DFT results

## Ti$_2$TaSi$_6$ [C222, no. 21], neutral Ta on the Ti site, 36 atoms per supercell, pure elements as reference
r2SCAN results
E$_f$: 0.05 eV

## ordered Mg$_{0.5}$Zn$_{0.5}$Te(010) [Pna2$_1$, no. 33], film 8.9 angstroms in thickness
PBEsol results
E$_{surf}$: 0.29 J m-2

## Hf5Ru4Ni [P4/mmm], (110) surface, 4.5 Å film
r2SCAN results
E$_{vac}$ − E$_F$: 4.08 eV

## Nb4B2SnGe [P-6m2], (11-20) surface, 4.9 Å film
r²SCAN+SOC results
E$_{vac}$ − E$_F$: 3.92 eV

## Ti$_3$RuPd$_4$ [P4/mmm, no. 123], neutral Ti vacancy (14-fold site), 32 atoms per supercell, pure elements as reference
r2SCAN results
E$_f$: 3.49 eV

## NiCu$_2$Al$_2$ [R3m, no. 160]
EV93 results
mean density of states in a window of roughly ±0.4 eV centred on E$_F$: 0.501 states/eV per atom

## anti-ThCr2Si2-type Gd$_2$BiO$_2$, Ce-on-Gd substitution, Ce doping level: 25%
HISS results
total magnetic moment per cell: 21.78 Bohr magnetons
largest local spin magnetic moment μ$_{spin}$: 6.859 Bohr magnetons

## MgY$_2$Se$_3$ [I4/mmm, no. 139]
PBEsol results
remark: without LO-TO splitting
highest Γ-point phonon frequency: 244 cm^-1